Computed values

amorphous InGaZnO4 with 6.9 OH per nm², surface O atom (bonded to H and Ga, and to Mg of the adsorbate; accepting an H bond from O; 0.8 Å below the adsorbate-free surface's top heavy atom) beside the adsorbed product of the step O-Mg(C5H5)* + H2O → O-Mg(OH)* + CpH (earlier: MgCp2 binds at O-H and loses Cp as CpH), coverage 0.86 per nm² by r2SCAN+rVV10 (remark: one small patch, and a learned potential made the glass; the surface is metastable, as it has a lower form; the product may have lower forms) → bond length O-H 0.96 Å, bond length O-Ga 1.91 Å, bond length O-Mg (to the adsorbate) 2.15 Å, hydrogen-bond length from H to its acceptor (accepted from O) 2.09 Å
low-cristobalite SiO2 (101) facet terminated by single silanols at 4.9/nm², O atom (in C6H17N2OZr; bonded to H and Zr; accepting an H bond from O) of the adsorbed product of the step O-Zr(NEtMe)3* + H2O → O-Zr(NEtMe)2(OH)* + HNEtMe (earlier: Zr(NEtMe)4 binds at O-H and loses NEtMe as HNEtMe), surface concentration Γ = 0.61 nm⁻² by r2SCAN+rVV10 (remark: the product may have lower forms) → bond length O-H 0.96 Å, bond length O-Zr 2.03 Å, hydrogen-bond length from H to its acceptor (accepted from O) 1.65 Å, height above the adsorbate-free surface's top heavy atom 1.4 Å